DFT-PBEsol run on monoclinic SnZrSi2O7 (space group C2, no. 5) finished: formation energy per atom = -2.70 eV/atom